Task: estimate the LAK result for As2 Ge1 Ti4 Zr2 in No. 38 (under 3 GPa pressure).
Answer: D(E) averaged from about 0.2 eV below to about 0.2 eV above EF 0.396 states/eV per atom

Q: What does DFT (r2SCAN) give for Ni3 Pd3 Pt2 in No. 160 (under 8 GPa pressure)?
A: The magnetic moment is 0.53 μB per atom.

Q: What does GW (G₀W₀@r2SCAN) give for ordered ZnSe0.2Te0.8 in No. 8 (uniaxial strain ∥ [001]: +3%)?
A: The computed lowest direct bandgap is 2.150 eV.

Q: What does DFT (r2SCAN) give for Fe4 Mn1 V5 in No. 123 (remark: doubtful)?
A: The mean atomic volume is 12.9 Å³/atom.

Task: estimate the MACE-MPA-0 (machine-learned potential) result for Fe1 Mn3 Pt2 in No. 123 (remark: without LO-TO splitting).
Answer: maximum zone-center phonon frequency (no LO-TO splitting) 232 cm⁻¹

Q: What does EAM (force field) give for Co1 Mo5 W2 in No. 47?
A: The VRH shear modulus G is 117.1 GPa, the isotropic Young's modulus in the Voigt–Reuss–Hill (VRH) scheme is 306.5 GPa, the Poisson's ratio νH in the Hill approximation is 0.309, the polycrystalline longitudinal sound velocity is 5.888 km s⁻¹, the shear sound speed (polycrystalline) is 3.095 km s⁻¹ and the Debye temperature from elastic wave velocities is 414.2 K.

Q: What does mBEEF give for Bi1 O1 Se1 in No. 139?
A: The average electron effective mass is 0.34 m0.

Q: What does r2SCAN+SOC give for Hf2Ge in I4/mcm (-0.8% biaxial strain in the (110) plane)?
A: The mean atomic volume is 18.9 Å³/atom.